According to PET-OMat-S (machine-learned potential), Ti2Co2GeSi (P-6) (uniaxially strained by +3% along [0001]) has an energy relative to the unstrained cell of 5.942 meV/atom and a uniaxial stress, positive in tension of 4.847 GPa.
According to PBE, GeSc2SeTe3 (Imm2) (-3.6% (001) biaxial strain) has an energy relative to the unstrained cell of 31.41 meV/atom and a mean in-plane stress, positive in tension of -5.211 GPa.
At the r²SCAN level, Mg2ZnO3 (P-3m1) (-3.6% uniaxial strain along [0001], other dimensions held) shows an energy relative to the unstrained cell of 13.80 meV/atom and a uniaxial stress, positive in tension of -13.23 GPa.
At the rev-vdW-DF2 level, alpha-PbO (P4/nmm) ((001) biaxial strain, ε_∥ = -1.5%, ε_⊥ = 0) shows an energy relative to the unstrained cell of 4.465 meV/atom and a mean in-plane stress, positive in tension of -2.114 GPa.